compound	system	functional	shortest B–Ru bond length between adsorbate and surface [Å]	shortest H–Ru bond length between adsorbate and surface [Å]	length of the longest B-H bond within the adsorbed species [Å]
BH3 adsorbed on Ru(10-15) precovered with 11.8 B per nm²	1.35 nm² cell	rev-vdW-DF2	2.24	1.73	1.39